Ti6CSb2 (P-62m), Cl substituting for C, 1 in 6 by r2SCAN → density of states within about 0.4 eV of the Fermi level 0.849 states/eV per atom
intermetallic AgCuZn2 (No. 119), neutral point defect Cu_Zn (site 1 of 2), 36-atom cell by HISS → density of states within about 0.4 eV of the Fermi level 0.193 states/eV per atom
intermetallic Hf4FeGa (No. 124) by r2SCAN → density of states within about 0.4 eV of the Fermi level 0.955 states/eV per atom
strontium tin oxide SrSn2O3 (No. 63) by vdW-DF2 → formation energy -2.1 eV per atom
calcium indium germanide CaInGe (No. 194) by HSE06 → elastic constant C33 49.99 GPa, elastic constant C44 35.09 GPa, Poisson's ratio (Hill average) 0.252
orthorhombic beryllium silicon nitride, point defect Ga_Si, 1 in 16 by HSE06 → calculated widest gap near the Fermi level 6.317 eV, calculated gap between filled and empty levels 0.000 eV
intermetallic Sr2AgGa (No. 123) by HSE06 → calculated band gap 0.0 eV
W2MoSiC4 (P3m1), (11-20) surface, 4.7 Å film by r2SCAN → calculated smallest direct gap 0.213 eV
Co2InSn2Pb (Cmmm) by PBEsol → formation energy 0.0 eV per atom
AuGaSe2 (I-42m), (101) surface, 10.3 Å film by HISS → calculated smallest direct gap 2.967 eV
C3Ge3Si4 (No. 8), neutral point defect V_Ge (next to 4 Si), 30-atom cell, from the pure elements by HSE06 (remark: doubtful: it includes the strain energy of another functional's geometry) → formation energy 0.4 eV
copper gold oxide CuAuO2 (No. 194), point defect N_O, 1 in 16 by HSE06 → substitution energy 3.2 eV